DFT results

compound	space group	method	result
MgCd4S5	R3m, No. 160	DFT (PBEsol)	elastic stiffness c13 42.82 GPa; elastic stiffness c33 94.99 GPa; elastic stiffness c44 15.32 GPa; νH 0.367; polycrystalline longitudinal sound velocity 4.400 km/s; transverse sound velocity vt of the polycrystalline aggregate 2.018 km/s
Ca3Al2O6	I4/mmm	DFT (PBEsol)	elastic stiffness c13 64.25 GPa; elastic stiffness c33 266.9 GPa; elastic stiffness c44 74.74 GPa; νH 0.278
PbTlI3	R-3, No. 148	DFT (PBEsol)	elastic stiffness c13 13.72 GPa; elastic stiffness c33 16.80 GPa; elastic stiffness c44 4.24 GPa; νH 0.422; polycrystalline longitudinal sound velocity 1.781 km/s; transverse sound velocity vt of the polycrystalline aggregate 0.653 km/s
VGeSb	I4mm, No. 107	N12	elastic stiffness c13 77.56 GPa; elastic stiffness c33 203.1 GPa; elastic stiffness c44 90.39 GPa; νH 0.220; polycrystalline longitudinal sound velocity 5.461 km/s; transverse sound velocity vt of the polycrystalline aggregate 3.272 km/s